DFT results

According to r²SCAN, N<sub>C</sub> (site 4 of 8) in C8 Nb3 Si5 in P3m1 (x_N = 12.5%) has a density of states within about 0.4 eV of the Fermi level of 0.397 states/eV per atom.
According to r²SCAN, Bi<sub>P</sub> in MnP-type WP (substituted fraction x = 1/16) has a density of states within about 0.4 eV of the Fermi level of 0.470 states/eV per atom.
According to LDA, Ag<sub>Cu</sub> (site 1 of 2) in Cu3 Ga1 Hf2 in Fmmm (x_Ag = 16.7%) has a density of states within about 0.4 eV of the Fermi level of 0.690 states/eV per atom.
At the HSE12s level, Co1 Ga5 Sr1 in P4/mmm shows a density of states within about 0.4 eV of the Fermi level of 0.325 states/eV per atom.
At the vdW-DF-cx level, a neutral Ir-on-Ni antisite in RuIr6Ni in P4/mmm (32-atom cell) shows a density of states within about 0.4 eV of the Fermi level of 0.999 states/eV per atom.
At the SG4 level, Hf4NiAl in I422 shows a density of states within about 0.4 eV of the Fermi level of 1.114 states/eV per atom.
At the GGA-PBEsol level, O<sub>N</sub> in Hf4 N2 S1 Zn1 in P-6m2 (substituted fraction x = 1/8) shows a density of states within about 0.4 eV of the Fermi level of 0.329 states/eV per atom.
According to r²SCAN+SOC, Ta<sub>Zr</sub> (site 2 of 3) in N7 Ti2 Zr5 in I4/mmm (x_Ta = 10%) has a density of states within about 0.4 eV of the Fermi level of 0.397 states/eV per atom.